CaGe₂P₂ (space group R3̄m) was studied in r2SCAN-L, where its density of states N(E) averaged over approximately E_F ± 0.2 eV equals 0.062 states/eV per atom.